Calculated properties

When a Ga atom (with a share of the trapped electrons; neighbours O at 1.82, 1.92 and 1.95 Å; nearest metal Ga at 2.33 Å; 3.89 Å from the defect) at interstitial H (charge -1; as a hydroxyl; nearest metals Ga at 2.5 Å, Ga at 2.5 Å, Ga at 2.8 Å, Ga at 2.9 Å and Ga at 3.1 Å) in non-crystalline Ga2O3 is calculated with DFT-r2SCAN (remark: such values missed their lab check; a learned potential made the glass; metals trap two of the electrons), the NQCC C_Q for Ga-71 is -31.1 MHz and the quadrupolar asymmetry is 0.62. When a Ga atom (bonded to 5 O; to 4 O without the defect; 3.58 Å from the defect) at an O vacancy (charge +2; the missing O was bonded to 2 Ga and 1 Zn; nearest metals Ga at 2.0 Å, Ga at 2.1 Å, Zn at 2.5 Å, Ga at 3.6 Å and Zn at 3.7 Å) in amorphous gallium zinc oxide with an atomic Ga:Zn ratio of 5:1 is calculated with HSE06 on r²SCAN geometries (remark: such values missed their lab check; a learned potential made the glass), the NQCC C_Q for Ga-71 is 9.0 MHz. We ran DFT-r2SCAN on a Ga atom (neighbours O at 1.81, 1.82, 1.86 and 1.92 Å; nearest metal Ga at 2.76 Å; 2.17 Å from the defect) at an O vacancy (charge +2; the missing O was bonded to 1 In and 2 Ga; nearest metals Ga at 2.2 Å, In at 2.3 Å, Ga at 2.7 Å, Ga at 2.9 Å and Ga at 3.3 Å) in amorphous indium gallium oxide with an atomic In:Ga ratio of 1:5 (remark: such values missed their lab check; a learned potential made the glass; the sign means little, as η is near 1) and found that its NQCC C_Q for Ga-71 is 21.3 MHz and its quadrupolar asymmetry is 0.99. We ran LAK on r²SCAN geometries on a Ga atom (bonded to 4 O; 3.67 Å from the defect) at an O vacancy with one H 2.2 Å away (charge -1; as H on metal; the missing O was bonded to 2 Ga and 1 Zn; the metals nearest to the vacant site are Ga at 1.2 Å, Zn at 1.9 Å, Ga at 2.4 Å, Ga at 2.7 Å and Zn at 3.1 Å) in amorphous gallium zinc oxide with an atomic Ga:Zn ratio of 2:1 (remark: such values missed their lab check; a learned potential made the glass; metals trap two of the electrons) and found that its NQCC C_Q for Ga-71 is 19.1 MHz. We ran HSE06 on r²SCAN geometries on a Ga atom (bonded to 4 O at 1.83 to 1.86 Å) (the 2nd highest in coupling of 3 such) in a-InGaZnO (In:Ga:Zn = 2:3:1) (undefected host, quenched structure no. 7) (remark: such values missed their lab check; a learned potential made the glass) and found that its NQCC C_Q for Ga-71 is 12.3 MHz. When a Ga atom (bonded to 5 O; 3.38 Å from the defect) at an O vacancy (charge +2; the missing O was bonded to 3 In and 1 Zn; nearest metals In at 2.3 Å, In at 2.3 Å, Zn at 2.5 Å, In at 2.5 Å and Ga at 3.4 Å) in a-InGaZnO (In:Ga:Zn = 3:2:1) is calculated with HSE06 on r²SCAN geometries (remark: such values missed their lab check; a learned potential made the glass; includes a lasting rearrangement of the glass), the NQCC C_Q for Ga-71 is -13.1 MHz. We ran DFT-r2SCAN on a Ga atom (bonded to 4 O at 1.85 to 1.88 Å) in a-InGaZnO (In:Ga:Zn = 1:4:1) (undefected host, quenched structure no. 3) (remark: such values missed their lab check; a learned potential made the glass) and found that its NQCC C_Q for Ga-71 is 13.8 MHz and its quadrupolar asymmetry is 0.65. We ran DFT-r2SCAN on a Ga atom (bonded to 4 O; 3.97 Å from the defect) at interstitial H (charge -1; as H on metal; nearest metals Ga at 1.7 Å, In at 2.1 Å, Zn at 3.5 Å, Ga at 3.6 Å and Ga at 3.8 Å) in amorphous In-Ga-Zn oxide (In:Ga:Zn = 1:2:1) (remark: such values missed their lab check; a learned potential made the glass; usually not the lowest form at this charge; includes a lasting rearrangement of the glass) and found that its NQCC C_Q for Ga-71 is -11.3 MHz and its quadrupolar asymmetry is 0.53.